Task: estimate the PBE result for the neutral Nb vacancy (V_Nb) in tetragonal TiNbO4 (space group #119) (30-atom cell).
Answer: average outward relaxation of the first-neighbor shell around the defect 0.193 Å and largest host-atom relaxation distance 0.350 Å

When WO3 (P21/c) is measured, the electron affinity is 6.4 eV.
Q: What does HSE06 give for an alpha-tungsten trioxide(1 0 0) slab (space group #130) (13.1 Å film)?
A: The E_vac − E_CBM is 7.4 eV.